DFT results

## TiMnSb in Pnma, (010) surface, 7.6 Å film
PBEsol results
remark: doubtful
work function: 4.22 eV

## V2MoMn, (110)-oriented slab, ~8 Å thick, outermost Mn replaced by Hf
r2SCAN results
work function: 4.50 eV

## Zr6FeCo5 in Cmmm, (010) surface plane, 20.0 Å slab
PBEsol results
work function: 3.89 eV

## Ir2Ni, (001)-oriented slab, ≈12-Å-thick layer, film plane {110} in the underlying cubic frame
rev-vdW-DF2 results
work function: 5.01 eV

## Sc3Ru2Cu in P4/mmm, (110) surface, 4.5 Å film
r2SCAN+rVV10 results
work function: 3.94 eV

## Co4Pd in R-3m, (10-11) surface, 4.4 Å film
optPBE-vdW results
work function: 4.84 eV

## PtZnIn, (110)-oriented slab, ~11 Å thick, outermost In replaced by Ga
r2SCAN results
remark: doubtful: the k-mesh, or the interpolation on it, may be too coarse
work function: 4.40 eV

## KRuO3 in R-3m, (10-11) surface plane, 4.5 Å slab
r2SCAN results
work function: 2.90 eV

## ZrTi2V2N5 in I4/mmm, (110) surface plane, 6.4 Å slab
PBEsol results
work function: 3.06 eV

## Pt2Sn in I4/mmm, (100) surface plane, 5.9 Å slab
HSE06 results
work function: 4.94 eV

## Ta4Ga2C, (100)-oriented slab, thickness ≈ 7 Å, indices referred to the ordered cell, Zr substituted for the outermost Ta
PBEsol results
work function: 3.93 eV

## Ti2Al in P-62m, (10-10) surface, 8.7 Å film
LDA results
work function: 3.43 eV

## CsPo in P63/mmc, (11-20) surface plane, 12.4 Å slab
r2SCAN+rVV10 results
remark: doubtful
work function: 3.00 eV

## Ru2CoNiGe4 in Cm, (010) surface, 9.3 Å film
PBEsol results
work function: 4.86 eV

## Ba6Mg5Ag in Cmmm, (010) surface plane, 9.0 Å slab
r2SCAN results
work function: 2.65 eV

## Be2Hf in P6/mmm, (11-20) surface, 7.5 Å film
r2SCAN results
work function: 4.37 eV